Calculated properties

formula, system, theory, remark, bond length from Ru to the ligand's sulfuryl O [Å], shortest bond distance between ruthenium and an aqua ligand [angstrom], maximum Ru–O distance to coordinated water [angstrom]
[Ru(SO4)(H2O)5] in aqueous solution, "octahedral, singlet, ligand bound by 1 sulfuryl O; ligand, in any protonation state: sulfate", B3LYP-D4/C-PCM with no outer waters, a structure keeps a stray imaginary mode, 2.120, 2.136, 2.159